According to r2SCAN+rVV10, an As_2O≡Ga• centre near the interface of Al2O3 on cation-terminated In0.5Ga0.5As(001) (0.5 Å into the In0.5Ga0.5As from interface 2, the lower cation-terminated (001) face of In0.5Ga0.5As against Al2O3, total charge 0, reaction: Ga-H + H2O → Ga-OH + H2) (remark: one path at one site in one model; an end point may not be fully relaxed; not checked against measurements) has an initial-state energy relative to the isolated neutral passivated site and gas-phase H2O of -0.78 eV.

According to ωB97M-V//ωB97X-D3(BJ), gaseous LaBr (name: lanthanum monobromide) (remark: a ground state's spin is unsure; spin-contaminated; not a one-electron transition, so may not be a spectrum's first strong band) has an energy change of the cation on relaxation from the neutral geometry of 0.00 eV.

At the r2SCAN+rVV10 level, the reaction O-H* + Ru(tmm)(CO)3 → O-Ru(CO)3(tmm·H)* (Ru(tmm)(CO)3 = tricarbonyl(trimethylenemethane)ruthenium) at a full inhibitor layer of aniline (bound by aniline + OH* → C6H6N* + H2O; 4.2 per nm²), less one molecule per cell, on OH-covered Cu2O(100) (5.6 bridging OH per nm²), a model for native Cu oxide (supercell area of 1.43 nm²) (remark: not checked against measurements) shows a reaction energy from the separated reactants to the adsorbed products of 0.39 eV.

According to B2GP-PLYP-D3(BJ)//ωB97X-D3(BJ), the gas-phase dissociative ionization e⁻ + SiH3(NEtMe) → SiH2(NEtMe) + H⁺ + 2 e⁻ (remark: not checked against measurements) has a thermodynamic threshold energy at 0 K of 17.27 eV.